Computed values

* In2Ga2P3As in R3m, neutral H interstitial, 48-atom cell: r2SCAN+rVV10 (remark: doubtful) total spin moment m_s of the cell 0.500 μ_B, largest on-site spin moment 0.030 μ_B
* V3CoGaSe8 in R3m, P substituting for Se (next to 1 Ga and 3 V), 1 in 16: GGA-PBEsol total spin moment m_s of the cell 5.737 μ_B, largest on-site spin moment 0.909 μ_B
* AuAl in No. 62, Fe incorporated on the Au sublattice, doped with 12.5% iron: AM05 (remark: doubtful) total spin moment m_s of the cell 1.309 μ_B
* Al2B4PAs5 in No. 8, neutral vacancy on the Al sublattice (next to 2 As and 2 P), 36-atom simulation cell: GGA-PBEsol (remark: doubtful) total spin moment m_s of the cell 0.333 μ_B, largest on-site spin moment 0.048 μ_B
* tetragonal platinum(II) sulfide, Ge incorporated on the S sublattice, 1 out of 16: r2SCAN meta-GGA total spin moment m_s of the cell 1.998 μ_B, largest on-site spin moment 0.200 μ_B
* RbMnSe2 in No. 119, neutral vacancy on the Mn sublattice, 36-atom simulation cell: HSE06 hybrid DFT total spin moment m_s of the cell 29 μ_B, largest on-site spin moment 4.297 μ_B
* Ba2Ta2O7 in No. 12, neutral vacancy on the Ta sublattice, 33-atom simulation cell: optPBE-vdW total spin moment m_s of the cell 1 μ_B, largest on-site spin moment 0.361 μ_B
* K2AgBi in No. 63, Sn incorporated on the Bi sublattice, 1 out of 8: HSE12 total spin moment m_s of the cell 1 μ_B, largest on-site spin moment 0.271 μ_B
* orthorhombic copper germanate, Nb incorporated on the Ge sublattice, 1 out of 6: rVV10 (remark: not the ground state; doubtful: two programs disagree under rVV10) total spin moment m_s of the cell 5 μ_B
* In2Al2PSb3 in No. 6, neutral vacancy on the Sb sublattice (site 1 of 3), 32-atom simulation cell: HSE06 hybrid DFT (remark: doubtful) total spin moment m_s of the cell 0.000 μ_B, largest on-site spin moment 0.000 μ_B
* NaAuS2O8 in P21/c, neutral Na vacancy, 48-atom cell: r2SCAN meta-GGA total spin moment m_s of the cell 1 μ_B, largest on-site spin moment 0.048 μ_B
* tantalum tetratelluride in No. 124, vanadium incorporated on the Ta sublattice, 1 out of 8: PBEsol+SOC (remark: doubtful: the moment doesn't fit the electron count, so bands are partly filled on this k-mesh) total spin moment m_s of the cell 1.44 μ_B, largest on-site spin moment 1.316 μ_B, largest single-atom μ_orb (magnitude) 0.003 μ_B
* GdTaO4 in P2/c, Mo substituting for Ta, 12.5% Mo: GGA-PBEsol total spin moment m_s of the cell 57 μ_B, largest on-site spin moment 6.875 μ_B
* Sr4Sn2PO7 in No. 35, distant dopant pair: r2SCAN meta-GGA total spin moment m_s of the cell 2 μ_B, largest on-site spin moment 0.480 μ_B, binding energy E_b of the defect pair (negative for attraction) -0.975 eV
* 2H-tungsten ditelluride, Pb incorporated on the W sublattice, 1 out of 8: optB88-vdW (remark: doubtful) total spin moment m_s of the cell 0.384 μ_B, largest on-site spin moment 0.103 μ_B
* La3InO6 in No. 36, Cd incorporated on the In sublattice, 1 out of 4: GGA-PBEsol total spin moment m_s of the cell 0.993 μ_B, largest on-site spin moment 0.162 μ_B
* scheelite-type calcium molybdate in No. 88, Si incorporated on the O sublattice, 1 out of 16: r2SCAN meta-GGA total spin moment m_s of the cell 0.000 μ_B, largest on-site spin moment 0.463 μ_B
* scheelite-type YVO4 in I41/a, Sc substituting for V, 1 in 4: GGA-PBEsol total spin moment m_s of the cell 2 μ_B, largest on-site spin moment 0.327 μ_B
* Sr6N2BiSb in No. 225, neutral vacancy on the Sr sublattice, 30-atom simulation cell: r2SCAN meta-GGA (remark: doubtful: the moment doesn't fit the electron count, so bands are partly filled on this k-mesh) total spin moment m_s of the cell 1.518 μ_B, largest on-site spin moment 0.337 μ_B
* Mg3CdZn4S8 in P3m1, Ag substituting for Mg (site 1 of 3), 1 in 9: r2SCAN meta-GGA (remark: doubtful: the moment doesn't fit the electron count, so bands are partly filled on this k-mesh) total spin moment m_s of the cell 0.630 μ_B, largest on-site spin moment 0.133 μ_B
* barium metaniobate in No. 12, neutral Cu interstitial, 27-atom simulation cell: AM05 (remark: doubtful) total spin moment m_s of the cell 0.000 μ_B, largest on-site spin moment 0.000 μ_B
* Ta3NbCo12 in No. 187, neutral Co antisite on the Ta site (site 2 of 2), 48-atom simulation cell: GGA-PBEsol (remark: doubtful) total spin moment m_s of the cell 3.787 μ_B
* Mg4Zn4S5Se3 in No. 156, P incorporated on the Se sublattice (site 3 of 3), 1 out of 9: r2SCAN meta-GGA total spin moment m_s of the cell 1 μ_B, largest on-site spin moment 0.429 μ_B
* chalcopyrite CuGaS2 in I-42d, Rh substituting for Cu, 1 in 8: GGA-PBEsol (remark: doubtful: the moment doesn't fit the electron count, so bands are partly filled on this k-mesh) total spin moment m_s of the cell 1.185 μ_B, largest on-site spin moment 0.536 μ_B
* Th3P4-type U3Sb4, Ge incorporated on the Sb sublattice, doped with 3.12% germanium: GGA-PBEsol (remark: doubtful: the moment doesn't fit the electron count, so bands are partly filled on this k-mesh) total spin moment m_s of the cell 46.86 μ_B, largest on-site spin moment 1.844 μ_B
* Cs2TeCl4Br2 in I4/mmm, neutral Br vacancy, 36-atom cell: TASK total spin moment m_s of the cell 0.990 μ_B, largest on-site spin moment 0.400 μ_B
* Ba2PdSe in No. 166, neutral vacancy on the Ba sublattice, 28-atom simulation cell: AM05 (remark: doubtful: the moment doesn't fit the electron count, so bands are partly filled on this k-mesh) total spin moment m_s of the cell 0.641 μ_B, largest on-site spin moment 0.062 μ_B
* C3N in No. 65, S incorporated on the N sublattice, doped with 25% sulfur: PBEsol+D3 total spin moment m_s of the cell 0.931 μ_B, largest on-site spin moment 0.206 μ_B
* karrooite (magnesium dititanate), vanadium incorporated on the Mg sublattice, 1 out of 6: GGA-PBEsol (remark: doubtful: the moment doesn't fit the electron count, so bands are partly filled on this k-mesh) total spin moment m_s of the cell 2.324 μ_B, largest on-site spin moment 1.432 μ_B
* LN-type zinc metatitanate, In incorporated on the Zn sublattice, 1 out of 8: r2SCAN meta-GGA total spin moment m_s of the cell 1 μ_B, largest on-site spin moment 0.126 μ_B
* Ba2YAuO6 in No. 225, N incorporated on the O sublattice, 1 out of 24: r2SCAN+D3(BJ) total spin moment m_s of the cell 1 μ_B, largest on-site spin moment 0.682 μ_B
* Ba2MgB2O6 in R-3m, Si substituting for B, 12.5% Si: r2SCAN meta-GGA total spin moment m_s of the cell 1 μ_B, largest on-site spin moment 0.184 μ_B